Within Boltzmann equation in r2SCAN+rVV10, AsTeZr in Immm (temperature: 600) is found to have a mean fractional phonon linewidth at T = 600 K from r²SCAN Boltzmann transport calculations of 1.43 % and a coherence fraction κC/(κP + κC) at 600 K from r2SCAN BTE calculations of 2.09 %.